1. zinc-blende BN(110) with a cubic LaCd(110) overlayer: r2SCAN+rVV10 with HSE06 band edges (remark: this method failed a lab check: a barrier's change between two metals on one substrate) Schottky barrier Φn 2.50 eV, Schottky barrier Φp 3.29 eV
2. tetragonal Bi2O2Se(101) with an orthorhombic SrSn(001) overlayer, lattice match 2: r2SCAN+rVV10 with HSE06 band edges (remark: this method failed a lab check: a barrier's change between two metals on one substrate) Schottky barrier Φn -0.770 eV, Schottky barrier Φp 1.72 eV